Calculated properties

According to r2SCAN ΔSCF on HSE06 geometries, a Ga atom (bonded to 3 As at 2.57 to 2.81 Å; 2.7 Å from the defect's centre; 2.4 Å into the In0.5Ga0.5As from the interface) at O on As's site with added H (charge 0; 4.4 Å into the In0.5Ga0.5As from the interface) in a stack of Al2O3-covered, arsenic-terminated In0.5Ga0.5As(001) (remark: atoms' shifts narrowly missed their lab check; one small model of the interface; the alloy is an ordered stand-in) has a Ga 2p BE shift vs. the same atom without the defect of -0.82 eV. At the r2SCAN on r2SCAN+rVV10 geometries level, a surface Al atom (bonded to 3 O, and to F of the adsorbate; 0.3 Å above the adsorbate-free surface's top heavy atom; one of 2 alike) beside the adsorbed product of the step MoF6 → MoF5* + F* on bare (0001) surface of α-Al2O3 (at a coverage of 0.73/nm²) (remark: the product may have lower forms) shows a net Bader charge of the aluminum atom in the ground state of 2.49 e, a final-state Bader charge of Al, including the core-hole charge of 2.98 e and a range of initial-state Al 2p3/2 core-level shifts among like atoms (max − min) of 0.23 eV. According to r2SCAN+rVV10//rev-vdW-DF2, atomic F adlayer on Al/Ni-terminated NiAl(110) (surface cell area 0.94 nm²) (remark: not checked against measurements; lies above a mixture of thinner and denser layers in rev-vdW-DF2) has an E_form per adsorbate (mean, 4.3 nm⁻², F2(g) reference) of -3.93 eV, an E_form per adsorbate (mean, 6.4 nm⁻², F2(g) reference) of -3.87 eV, an E_form per adsorbate (mean, 8.5 nm⁻², F2(g) reference) of -3.88 eV and an E_form per adsorbate (mean, 10.7 nm⁻², F2(g) reference) of -3.96 eV. According to PBEsol, t-phase HfO2 (space group P42/nmc) with 3.12 cation% Al and 3.12 cation% Ta (unstressed, disorder represented by a single Hf30AlTaO64 quasirandom cell) (remark: the same calculation in r2SCAN+rVV10 missed its lab check; the tetragonal cell is distorted, and is tetragonal only on average) has an energy difference from the polar Pca2_1 phase, E − E(Pca2_1) of 50.0 meV per formula unit. According to a mean-field microkinetic model on rev-vdW-DF2 (worse than guessing on published processes), Mo(C6H6)2/Si3H8 thermal ALD of MoSi2 (Mo(C6H6)2 dosed first) on Si-terminated t-MoSi2(112) (t = tetragonal) (doses: 10 Pa for 2 s then 100 Pa for 10 s, with 5 s purges) (remark: this model missed its lab check; the model has no sink for the precursor's carbon, so any that stays limits growth; saturation is unsure, as dense layers rebuild the surface; self-limited growth, with solid SiC favoured) has a net growth per cycle (GPC) of Mo at 300 °C of 0.19 atoms/nm² and a net growth per cycle (GPC) of Si at 300 °C of 0.38 atoms/nm². According to HSE06 on r2SCAN+rVV10 geometries, V_O at the 180° (100) domain wall in orthorhombic Pca2_1 Hf0.5Zr0.5O2 (with the tetragonal pattern reversed and the polar layers in register, cations ordered in planes that alternate along c, charge +2, defect at (0.25, 0.25, 0.25) of the non-polar parent's cell, 4-fold O site, one defect per 51 Å² of wall, wall moving with oxygen crossing the cation plane) (remark: not checked against measurements; the wall slides freely from some places; a well on the path isn't counted; uncorrected for its images' field, which can attract the wall) has a largest overall uphill energy for the domain wall to get past the defect, easier of the two directions of 0.530 eV and a largest overall uphill energy for the domain wall to get past the defect, harder of the two directions of 0.582 eV. According to rev-vdW-DF2, C in place of one Co atom 0.9 Å below the Co/Si-terminated CoSi(100) surface (C relaxes off the site) has a perpendicular height of carbon measured from the outermost atoms of the clean surface of -0.05 angstrom, a C offset from the lattice site of 2.03 angstrom, a d_min(C–Si) of 1.76 angstrom, a d_min(C–Co) of 1.97 angstrom, a net Bader charge of C of -1.88 e and a maximum relaxation distance of any host atom of 0.62 angstrom. At the r2SCAN+rVV10 level, the reaction Si-Si + NH3 → Si-NH2 + H-Si of one molecule with one Si-Si bond in a-Si:H with 10 at.% H (H12Si108 model) (at one reaction site screened for a low transition-state energy, with a 2.49 Å bond, first shell of attacked Si: 4 Si, of leaving Si: 4 Si at 82°, 111° and 132° from that bond) (remark: this method missed its lab check on reaction energies; a learned potential made the glass; some cells of the glass have a lower form) shows a change in Gibbs free energy on reaction at 1 bar per gaseous species and 25 °C of -0.24 eV, a change in Gibbs free energy on reaction at 1 bar per gaseous species and 400 °C of 0.35 eV and a change in Gibbs free energy on reaction at 1 bar per gaseous species and 900 °C of 1.07 eV.